DFT results

| compound | space group | case | method | remark | result |
|---|---|---|---|---|---|
| Sc$_{3}$Rh$_{2}$Cu | No. 10 | - | SOGGA | - | average DOS within approximately ±0.4 eV of the Fermi level 0.606 states/eV per atom |
| TaCo$_{6}$Al | No. 187 | neutral Ta on the Co site (site 1 of 2), supercell size: 24 atoms | HSE | - | average DOS within approximately ±0.4 eV of the Fermi level 0.274 states/eV per atom; near-E$_{F}$ spin polarization 4.84 %; M$_{tot}$ per cell 22.42 μ_B; largest on-site spin moment 1.783 μ_B |
| Sr$_{2}$CaPd$_{4}$Sb$_{3}$ | No. 115 | neutral Pd vacancy (site 3 of 3), supercell size: 30 atoms | r²SCAN | - | average DOS within approximately ±0.4 eV of the Fermi level 0.440 states/eV per atom |
| Ti$_{4}$AlSiC$_{2}$ | No. 187 | neutral C interstitial, supercell size: 32 atoms | HISS | - | average DOS within approximately ±0.4 eV of the Fermi level 0.324 states/eV per atom |
| In$_{2}$B$_{2}$As$_{3}$Sb | No. 1 | - | LDA+SOC | - | average DOS within approximately ±0.4 eV of the Fermi level 0.180 states/eV per atom |
| Cu2GeSe3 | P31m | neutral Se vacancy (next to 2 Cu and 2 Ge), 36-atom cell | HSE | - | average DOS within approximately ±0.4 eV of the Fermi level 0.197 states/eV per atom |
| LaNi6Cu6 | C2/m | neutral Cu vacancy (site 2 of 3), 26-atom cell | BEEF-vdW | - | average DOS within approximately ±0.4 eV of the Fermi level 0.882 states/eV per atom |
| La$_{5}$Ti$_{2}$O$_{12}$ | No. 12 | neutral Ti vacancy, supercell size: 38 atoms | AM05 | - | average DOS within approximately ±0.4 eV of the Fermi level 1.032 states/eV per atom |
| Co$_{3}$Si$_{2}$ | No. 164 | Al-on-Si substitution, 1/12 substitution | HSE | - | average DOS within approximately ±0.4 eV of the Fermi level 0.253 states/eV per atom |
| YRu$_{6}$As$_{4}$ | No. 187 | Pb-on-As substitution (9-fold site), 1/12 substitution | vdW-DF3-opt1 | - | average DOS within approximately ±0.4 eV of the Fermi level 0.632 states/eV per atom |
| Zr6CoIn2 | P-62m | Hf substituting for Zr (13-fold site), 1 in 18 | optB88-vdW | - | average DOS within approximately ±0.4 eV of the Fermi level 1.159 states/eV per atom |
| LaAg3In2 | P63/mmc | neutral La vacancy, 36-atom cell | HSE | doubtful | average DOS within approximately ±0.4 eV of the Fermi level 0.393 states/eV per atom |